calcium magnesium sulfide CaMg2S3 [No. 164] by LDA -> calculated band gap 2.61 eV
niobium germanide Nb10Ge7 [No. 162], (10-11) facet, 8.4-Å-thick slab by HSE06 -> calculated band gap 0.00 eV
La-Sc-Zn compound La2ScZn [No. 99], (110) facet, 7.5-Å-thick slab by r²SCAN+SOC -> calculated band gap 0.00 eV
Ir-Rh compound Ir2Rh [No. 141], (001) facet, 22.9-Å-thick slab by HSE06 -> calculated band gap 0.00 eV
InAlGa2SbAs3 [No. 25] by LDA (remark: doubtful: the gap is so narrow that the bands may be crossed or inverted) -> calculated band gap 0.08 eV
RuCuZn2, (110) film, about 8 Å thick by r²SCAN -> calculated band gap 0.00 eV
Ni3GeSi, (11-20) slab, ca. 8 Å thick, in the ordered crystal's own setting, outermost Ge sites occupied by Ti by HSE06 -> calculated band gap 0.00 eV
tantalum nickel germanide TaNiGe [No. 62], (001) facet, 7.1-Å-thick slab by HSE06 -> calculated band gap 0.00 eV
WMo2SSe5 [Cm], sheet, 2 layers by LDA -> calculated band gap 1.29 eV
beryllium cadmium oxide BeCd2O3 [No. 36], (110) facet, 5.0-Å-thick slab by HSE12 -> calculated band gap 2.86 eV
lithium iridium silicide Li2IrSi3 [No. 194], (10-10) facet, 12.9-Å-thick slab by HSE12 -> calculated band gap 0.00 eV; vs experimental value: bulk Li2IrSi3 (phase not stated): band gap = 0 eV (a metal, no gap)
RbAuO [I4/mmm] by HSE06 -> calculated band gap 2.69 eV
MgCuP [P63mc] by vdW-DF2 -> calculated band gap 0.34 eV
Sc2TeSe [P-6m2], (11-20) surface, 9.7 Å film by HSE06 -> calculated band gap 0.00 eV
La-Zn-In compound La3ZnIn2 [No. 123] by HSE06 -> calculated band gap 0.00 eV
Fe3Co2Ni3 [P4mm], (110) surface, 5.2 Å film by HSE06 -> calculated band gap 0.00 eV
Lu4Se3S [Pm-3m] by r²SCAN+D4+SOC -> calculated band gap 0.00 eV
magnesium cadmium zinc telluride MgCd2ZnTe4 [No. 8] by evGW0@r²SCAN -> calculated band gap 2.35 eV
Ta-Ir compound TaIr5 [No. 65] by PBEsol -> calculated band gap 0.00 eV
Lu2S3O [No. 8] by HSE06 -> calculated band gap 3.26 eV
zirconium cobalt sulfide Zr2CoS4 [No. 8], (010) facet, 5.4-Å-thick slab by HSE06 -> calculated band gap 0.00 eV
Ti-In-Al compound Ti3In3Al2, (10-10) slab, ca. 13 Å thick, in the ordered crystal's own setting, outermost Al sites occupied by Sn by HSE06 -> calculated band gap 0.00 eV
Zr-Pt-Pd compound Zr6PtPd [No. 139], (100) facet, 7.0-Å-thick slab by r²SCAN -> calculated band gap 0.00 eV
Sc-Au-Zn-Ga compound ScAu2Zn2Ga [No. 164], (10-10) facet, 11.6-Å-thick slab by HISS -> calculated band gap 0.00 eV
La-Ir-Rh compound La4Ir2Rh [No. 12], (110) facet, 12.2-Å-thick slab by vdW-DF2 -> calculated band gap 0.00 eV
AgCuSnTe3 [P21/m], (010) surface, 6.4 Å film by HSE06 -> calculated band gap 0.39 eV
lanthanum aluminum silicide La2AlSi [No. 26], (010) facet, 18.2-Å-thick slab by HISS+SOC -> calculated band gap 0.00 eV
Ti-Rh compound Ti2Rh [No. 139], (001) facet, 9.7-Å-thick slab by HSEsol -> calculated band gap 0.00 eV; vs experimental value: bulk Ti2Rh (phase not stated): band gap = 0 eV (a metal, no gap)
lanthanum palladium gold germanide LaPdAuGe2 [No. 129] by vdW-DF-cx -> calculated band gap 0.00 eV
chromium cobalt nickel sulfide Cr2Co3Ni3S8 [No. 22] by PBEsol -> calculated band gap 0.00 eV
NbSn2PtTe4Se4 [No. 10] by LDA -> calculated band gap 0.00 eV
silver fluoride Ag5F6 [No. 12], (010) facet, 14.6-Å-thick slab by HSE06 -> calculated band gap 0.00 eV